ScHf2N3 (P-3m1) by r2SCAN+SOC -> formation energy -2.04 eV per atom
BaScAgTe3 (Cmcm, #63) by PBEsol -> volume 29.3 Å³ per atom
AgIn5 (Cmmm, #65), (100) biaxial strain, ε∥ = +1.6%, ε⊥ = 0 by r²SCAN -> mean distance to the nearest neighbour 3.216 Å, shortest distance from Ag to its first shell of neighbours 3.204 Å, longest distance from Ag to its first shell of neighbours 3.259 Å
C4N5Te3 (P-1, #2) by r2SCAN+D3(BJ)-ATM+SOC (remark: doubtful: it includes the strain energy of another functional's geometry) -> formation energy 0.55 eV per atom